DFT results

| formula | system | theory | remark | (-1/+1) CTL below the CBM [eV] |
|---|---|---|---|---|
| F_O defect in amorphous InGaZnO4 | first coordination shell of the O site before defect formation: Ga 1.86 Å, In 2.17 Å, Zn 2.18 Å, Zn 2.19 Å | HSE | a learned potential made the glass; not checked against measurements; one site in one model | -0.58 |